{"compound": "O interstitial at the asymmetric Σ75 (3 -4 0)/(2 -11 10) grain boundary in fcc Ir (misorientation 52.2°)", "system": "MLFF-screened site, rank 1 out of 132 counting from the most stable, areal solute concentration 0.9 atoms/nm²", "method": "r2SCAN meta-GGA", "shortest O-Ir distance [Å]": 1.99, "Bader charge of the O solute [e]": -0.88, "Voronoi volume of the O solute [Å³]": 13.2}